{"compound": "Mg2ZnO3", "space_group": "P2/m", "system": "neutral Zn-on-Mg antisite (site 3 of 3), 48-atom cell, from the pure elements", "method": "r2SCAN meta-GGA", "energy of formation [eV]": 2.86}